crystal; space group; system; theory; remark; electron effective mass m* [m₀]; measured
ordered In0.125Ga0.375Al0.5N; P3m1, No. 156; P = 6 GPa; HSE06; -; 0.39; -
ordered MgSi0.5Ge0.5O3; P1, No. 1; under uniaxial strain of -1.5% in the [001] direction; r²SCAN; -; 0.44; -
Sn2MgI6; C2/m, No. 12; -; LDA; -; 0.43; -
Zr3SrBaO8; Cm, No. 8; -; r²SCAN+rVV10; -; 1.74; -
PbHfSr2O6; R3, No. 146; -; r²SCAN; doubtful; 0.48; -
B3 BeS; -; +2% biaxial (001) strain at constant perpendicular cell length; HSE06; -; 0.36; -
SnGa4Sb2Se; I-42m, No. 121; -; HSE12s; -; 0.04; -
SiO2; Cc, No. 9; strained +1.5% in shear between [010] and [001]; WC; -; 1.55; SiO2 (amorphous): electron mass = 0.5 m_e (film, tunnelling effective mass, thermally grown thin oxide, Fowler-Nordheim tunnelling)
Zn2Cd5S6Se; R3m, No. 160; -; LDA; -; 0.12; -
ZnPb4S4Te; I4/m, No. 87; -; PBEsol; doubtful: the gap is so narrow that the bands may be inverted; 0.22; -
Ga4In2SeS5; Cm, No. 8; strained +1.8% in shear between [010] and [100]; PBEsol+D3(BJ); -; 0.17; -
Pb2CdBr6; R-3m, No. 166; -; r²SCAN+rVV10; -; 0.40; -
ordered CsHgBrI1.5Cl0.5; Pm, No. 6; under uniaxial strain of +0.8% in the [001] direction; HSE06; doubtful: it relaxed to a cell whose proportions differ from the given one's by over 8%; 0.54; -
ZrSrSe3; Pnma, No. 62; -; PBEsol; doubtful: the gap is so narrow that the bands may be inverted; 0.42; -
VRb3Te4; I-43m, No. 217; -; r²SCAN; -; 1.02; -
Cd4ZnS4Te; Imm2; -; WC; -; 0.10; -
SnPtZrSe6; P3m1, No. 156; -; MGGAC; doubtful: the gap is so narrow that the bands may be inverted; 0.50; -
CaBi2TiO6; R3; at 16 GPa; AM05; doubtful; 1.22; -
ordered YSc0.5Al0.5N2; C2/m, No. 12; -; r²SCAN; -; 0.29; -
K2AgAsSeS3; Cm; -; PBEsol; doubtful; 0.33; -
HfBa2Se4; I4/mmm, No. 139; -; PBEsol; doubtful; 0.19; -
Ti4Sn3SrO12; Amm2, No. 38; under uniaxial strain of -1% in the [010] direction; r²SCAN; doubtful; 1.33; -
ordered WS1.5Te0.25Se0.25; P1, No. 1; -; GLLB-SC; -; 0.59; -
C2N2S2Se; Pnma, No. 62; P = 1.5 GPa; LDA; -; 0.65; -